DFT results

GaGeTe (gallium germanium telluride) [C2/m]; rVV10; atomic volume 29 Å³ per atom